Calculated properties

reaction Ru(Me-amd)2(CO)2* + H* → Ru(Me-amd)(CO)2* + HMe-amd* on Ru(10-15), HMe-amd: N,N'-dimethylacetamidine, Me-amd: N,N'-dimethylacetamidinate / optB88-vdW//rev-vdW-DF2 (remark: the same calculation in rev-vdW-DF2 missed its lab check; a lower path, on which other bonds change too, may exist; only an estimate, as no saddle converged; further bonds break past the saddle) / ΔE‡ from the separately adsorbed reactants: 1.18 eV
HCOOH* + Br* → HCOO* + HBr* step on the (110) surface of Mo / optB88-vdW//rev-vdW-DF2 (remark: the same calculation in rev-vdW-DF2 missed its lab check) / ΔE‡ from the separately adsorbed reactants: 1.46 eV